Computed values

Compound, Symmetry, Method, Bulk modulus [GPa]
VO(PO4), P4/n, r²SCAN+rVV10, 56
ScFeO3, P6_3cm, r²SCAN+U, 187
HfCoP, Pnma, DFT-r2SCAN, 220
Ta6Mo12Ga5AlB24, P-62m, DFT-r2SCAN, 246